Simulation summary

| Compound | Symmetry | System | Functional | Result |
|---|---|---|---|---|
| MgCoNi3O8 | R-3m | - | v2-sregTM | density of states N(E) averaged over approximately E_F ± 0.4 eV 0.653 states/eV per atom |
| Fe9Co2Pt | P4/mmm | - | r²SCAN | density of states N(E) averaged over approximately E_F ± 0.4 eV 0.432 states/eV per atom; spin polarisation of the electronic states near the Fermi level -40.43 %; Hill shear modulus 96.81 GPa; aggregate Young's modulus Y (VRH) 249.0 GPa; elastic stiffness constant C11 330.2 GPa; elastic stiffness constant C12 95.11 GPa |
| monoclinic Co2PdPtMn8 | C2/m | same cell size and shape as Co2PdPtNi8 | HSE12s | density of states N(E) averaged over approximately E_F ± 0.4 eV 0.442 states/eV per atom; spin polarisation of the electronic states near the Fermi level -55.86 %; largest on-site spin moment 3.870 μB |
| tetragonal CrAu6In | P4/mmm | NSP calculation | WC | density of states N(E) averaged over approximately E_F ± 0.4 eV 1.117 states/eV per atom |
| trigonal Co3Ni5Ge4 | P3m1 | - | GGA-PBEsol | density of states N(E) averaged over approximately E_F ± 0.4 eV 0.764 states/eV per atom |
| monoclinic CrTa4ZrB6 | P2/m | - | r²SCAN | density of states N(E) averaged over approximately E_F ± 0.4 eV 0.265 states/eV per atom; Hill shear modulus 148.9 GPa; aggregate Young's modulus Y (VRH) 369.5 GPa; Voigt-Reuss-Hill Poisson ratio ν_VRH 0.241; isotropic aggregate V_P 6.346 km/s; transverse sound velocity v_t of the polycrystalline aggregate 3.707 km/s |
| monoclinic Ag5Al2 | C2/c | - | GGA-PBEsol | density of states N(E) averaged over approximately E_F ± 0.4 eV 0.270 states/eV per atom |
| trigonal FePtF6 | P-31c | ↑↓↑↓ spin stacking of (0001) planes | GGA-PBEsol | density of states N(E) averaged over approximately E_F ± 0.4 eV 0.644 states/eV per atom; largest on-site spin moment 3.617 μB; energy difference E − E(FM start) 156.2 meV per Fe atom |
| Sn9Si7 | P3m1 | at 2 GPa | SCAN | density of states N(E) averaged over approximately E_F ± 0.4 eV 0.162 states/eV per atom |
| cubic Pd2Si3Ge | Pn-3m | - | r²SCAN+rVV10 | density of states N(E) averaged over approximately E_F ± 0.4 eV 0.284 states/eV per atom |
| trigonal Sn5SiGe6 | P3m1 | (0001)-plane biaxial strain: -3%, cell clamped out of plane | r²SCAN | density of states N(E) averaged over approximately E_F ± 0.4 eV 0.066 states/eV per atom; E_strain 25.47 meV/atom; direction-averaged in-plane stress σ_ip (positive for tension) -5.103 GPa |
| cubic W4NiGaS8 | F-43m | - | TM | density of states N(E) averaged over approximately E_F ± 0.4 eV 0.436 states/eV per atom |